Simulation summary

[HSE06@PBE] orthorhombic-I HfO2 in Pbca, no. 61: computed electronic band gap = 5.85 eV; vs lab value: HfO2 (monoclinic, P21/c): band gap 5.7 eV